DFT results

* C in Fd-3m, Sb on C's site, charge 0, spin 1/2, about C3v symmetry, nucleus: C with 4 C at 1.53 to 1.55 Å, 4.39 Å from the atom with the most spin, mean of 3 alike: DD-PBE0 on HSE06 geometries (remark: the cell is far too small for this state) A_iso(¹³C) 39.5 MHz, ¹³C anisotropic hyperfine parameter b (A∥ = a + 2b) 0.46 MHz, Voronoi spin population of the atom 0.009 electrons
* 4H-SiC in P63mc, Be on C's site, 4H polytype, charge +3, spin 1/2, on the quasi-cubic site of C, about C1 symmetry, nucleus: C with 4 Si at 1.84 to 1.90 Å, 3.64 Å from the atom with the most spin: r2SCAN on HSE06 geometries (remark: in a test radical the isotropic part was over 25% off the all-electron value) A_iso(¹³C) 17.5 MHz, ¹³C anisotropic hyperfine parameter b (A∥ = a + 2b) 2.68 MHz